| Compound | Symmetry | Method | Magnetization M [μB/atom] |
|---|---|---|---|
| MnInO3 | P-1 | r2SCAN+U | 0.00 |